HgRbCsGeSe₄ in I4̄ by B3LYP (remark: doubtful: it includes the strain energy of another functional's geometry) => alloy formation enthalpy from the I4̄ parent compounds Rb₂HgGeSe₄ and Cs₂HgGeSe₄ 11.95 meV atom⁻¹